## Li4Mg4Bi3As [P-43m]
PET-OMAD-S (machine-learned potential) results
Hill-averaged shear modulus G<sub>H</sub>: 24.02 GPa
Hill-averaged Young's modulus: 58.66 GPa
highest Γ-point phonon frequency of the simulation cell: 340.3 cm^-1
LiMgAs–LiMgBi mixing energy (F-43m endmembers as reference): 16.78 meV/atom
Hill-averaged Poisson ratio: 0.221
polycrystalline longitudinal sound velocity: 3.749 km/s

## rhombohedral BaHfAs<sub>2</sub> (barium hafnium arsenide) [R-3m, no. 166], (11-20) face, 4.0 Å thick film
r2SCAN+SOC results
conduction band minimum below the vacuum level: 2.68 eV

## Ba7Sb4O [C2/m], neutral Ba vacancy (site 4 of 4), 36-atom cell
HSE06 results
calculated width of the largest electronic gap close to E<sub>F</sub>: 0.971 eV
total spin magnetic moment of the cell: 2 Bohr magnetons
maximum site-projected spin moment: 0.252 Bohr magnetons

## tetragonal WV<sub>2</sub>O<sub>6</sub> (tungsten vanadium oxide) [P4<sub>2</sub>/mnm, no. 136], arsenic-for-vanadium substitution, 1-in-8 replacement
HSE06 results
mean density of states in a window of roughly ±0.4 eV centred on E<sub>F</sub>: 0.000 states/eV per atom
total spin magnetic moment of the cell: 14 Bohr magnetons
maximum site-projected spin moment: 1.679 Bohr magnetons